Computed values

Crystal	Space group	Case	Theory	Remark	Result	lab value
TiMo4	I4/m	-	r2SCAN	-	total magnetic moment per atom 0.00 Bohr magnetons per atom	-
CdAs2	P-3m1	-	HSE06	-	computed band-gap energy 0.00 eV	CdAs2 (I4122): band gap = 1.0 eV (approximate value, crystalline)
AlAsO4	I-4	-	r²SCAN's bands and phonons, by Fröhlich's formula	-	Fröhlich polaron coupling constant for the carrier type with stronger coupling, using phonons from r2SCAN 7.1	-
Ga27As25N2(-1 1 1) surface	P1	-	the study of adsorption in HSE06 (starting from r²SCAN's structures)	on one of two sides that nearly tie	HSE06 ΔE_ads(S) 0.09 eV	-
Ho2GaTe	Cmcm	neutral gallium-site vacancy	r²SCAN+rVV10	4f moments left out	M_tot(with vacancy) − M_tot(pristine) 0.00 Bohr magnetons	-
Ti2CuSb3(1 1 0) surface	P-4m2	-	r2SCAN	-	adsorption energy E_ads of H at the r2SCAN level -0.30 eV; E_ads of OH (r2SCAN) -0.953 eV; r2SCAN adsorption energy of H relative to that of OH 0.66 eV	-
Tl2CdBr2Cl2	Ama2	-	r²SCAN+rVV10	-	volume per atom 31.2 Å³/atom	-
Cd3TeO6	P21/c	-	HSE06	-	computed band-gap energy 2.38 eV	-
BaEr2Se4	Pnma	-	r²SCAN+rVV10	4f moments left out	total magnetic moment per atom 0.00 Bohr magnetons per atom	-
Zn2GeTe4	I-42m	-	r2SCAN	-	rigidity modulus 19 GPa; E 48 GPa	-
PrNi2Bi2(1 1 2) surface	P4/nmm	no spin	r2SCAN	-	work function Φ 3.87 eV	-
La3B2N5	P21/c	-	r2SCAN	-	rigidity modulus 71 GPa; E 180 GPa	-